First-principles data

[PBE+D3] ordered In₀.₅Ga₀.₅S₀.₅Se₀.₅ [P3m1], nanosheet, 2L (remark: doubtful): ionization potential = 6.2 eV
[PBE] wurtzite gallium(III) phosphide (101̄0) [P6₃mc], 13.4 Å thick film: surface energy = 0.6 J/m² [measured: GaP (zinc-blende, F-43m): surface energy 1.9 J/m² ((110) face)]
[rev-vdW-DF2] Zr2Au [I4/mmm]: density of states within about 0.2 eV of the Fermi level = 0.533 states/eV per atom, mean Fermi velocity = 4.279 10⁵ m/s
[PBE] SrAg2 [Imma], (110) surface, 6.0 Å film: density of states within about 0.2 eV of the Fermi level = 0.387 states/eV per atom
[r2SCAN] GeSiTa (0001) [P3₂12], 11.2 Å thick film: work function = 4.3 eV
[PBEsol] InN₃PY₃ [P4/mmm]: volume = 16 Å³ per atom
[LDA] LiC [Immm], (100) surface, 9.1 Å film: electron affinity = 3.0 eV
[LDA] Ge₂Sc₂Se₅ [P3̄m1]: calculated band gap = 0.7 eV